Task: estimate the DD-r2SCAN result for a nearest-neighbor Ga$_\text{Sb}$–Ga$_\text{Sb}$ pair in GaSb (lowest-energy configuration for each charge state) (remark: not checked against measurements).
Answer: lowest principal value of the force dipole tensor at defect charge q = -2, Fermi level at the top of the valence band (positive when it dilates the crystal) -15.2 eV, middle principal elastic dipole moment at charge -2, Fermi level at VBM (sign convention: positive expands the crystal) -2.1 eV and largest principal value of the elastic dipole tensor in charge state -2 with the Fermi level at the VBM (positive for lattice expansion) -1.2 eV

Task: estimate the r²SCAN result for a nearest-neighbor Sr$_\text{Hf}$–Cu$_\text{i}$ pair in monoclinic HfO$_{2}$ (lowest-energy configuration for each charge state) (remark: not checked against measurements).
Answer: lowest principal value of the force dipole tensor at defect charge q = -1, Fermi level at the top of the valence band (positive when it dilates the crystal) 13.9 eV, middle principal elastic dipole moment at charge -1, Fermi level at VBM (sign convention: positive expands the crystal) 22.5 eV and largest principal value of the elastic dipole tensor in charge state -1 with the Fermi level at the VBM (positive for lattice expansion) 33.0 eV

Q: What does HSE06 give for a nearest-neighbor As$_\text{Si}$–V$_\text{Si}$ pair in α-quartz SiO$_{2}$ in P3$_{2}$21 (lowest-energy configuration for each charge state) (remark: the supercell may bias an open shell's anisotropy; depends on the cell's size; not checked against measurements)?
A: The lowest principal elastic dipole moment at charge 0 (positive sign: defect expands the lattice) is -24.9 eV, the second-largest principal component of the elastic dipole tensor for charge state 0 (positive if the defect expands the lattice) is 2.8 eV and the largest principal value of the elastic dipole tensor in charge state 0 (positive for lattice expansion) is 9.4 eV.

Task: estimate the DD-r2SCAN result for a nearest-neighbor Be$_\text{Ga}$–Zn$_\text{Ga}$ pair in GaN (lowest-energy configuration for each charge state) (remark: not checked against measurements).
Answer: lowest principal value of the force dipole tensor at defect charge q = -1, Fermi level at the top of the valence band (positive when it dilates the crystal) -8.1 eV, middle principal elastic dipole moment at charge -1, Fermi level at VBM (sign convention: positive expands the crystal) -5.2 eV and largest principal value of the elastic dipole tensor in charge state -1 with the Fermi level at the VBM (positive for lattice expansion) -2.3 eV

Q: What does HSE06 give for Ru$_\text{i}$ in α-quartz GeO$_{2}$ (at the global minimum of its migration energy profile) (remark: the supercell may bias an open shell's anisotropy; not checked against measurements)?
A: The lowest principal value of the force dipole tensor at defect charge q = +1, Fermi level at the top of the valence band (positive when it dilates the crystal) is -1.4 eV, the middle principal elastic dipole moment at charge +1, Fermi level at VBM (sign convention: positive expands the crystal) is 2.1 eV and the largest principal value of the elastic dipole tensor in charge state +1 with the Fermi level at the VBM (positive for lattice expansion) is 5.7 eV.

Task: estimate the DD-r2SCAN result for a nearest-neighbor Ag$_\text{Zn}$–Cl$_\text{S}$ pair in zinc-blende ZnS in F$\bar{4}$3m (lowest-energy configuration for each charge state) (remark: not checked against measurements).
Answer: lowest principal elastic dipole moment at charge 0 (positive sign: defect expands the lattice) 5.1 eV, second-largest principal component of the elastic dipole tensor for charge state 0 (positive if the defect expands the lattice) 6.6 eV and largest principal value of the elastic dipole tensor in charge state 0 (positive for lattice expansion) 6.6 eV

Task: estimate the r²SCAN result for a nearest-neighbor Pt$_\text{Si}$–S$_\text{Si}$ pair in Si (lowest-energy configuration for each charge state) (remark: the spin is unsure).
Answer: lowest principal elastic dipole moment at charge 0 (positive sign: defect expands the lattice) -5.6 eV, second-largest principal component of the elastic dipole tensor for charge state 0 (positive if the defect expands the lattice) -5.6 eV and largest principal value of the elastic dipole tensor in charge state 0 (positive for lattice expansion) 3.4 eV

Task: estimate the r²SCAN result for Br$_\text{i}$ in cubic BAs (at the global minimum of its migration energy profile) (remark: not checked against measurements).
Answer: lowest principal value of the force dipole tensor at defect charge q = +1, Fermi level at the top of the valence band (positive when it dilates the crystal) 11.2 eV, middle principal elastic dipole moment at charge +1, Fermi level at VBM (sign convention: positive expands the crystal) 15.9 eV and largest principal value of the elastic dipole tensor in charge state +1 with the Fermi level at the VBM (positive for lattice expansion) 51.6 eV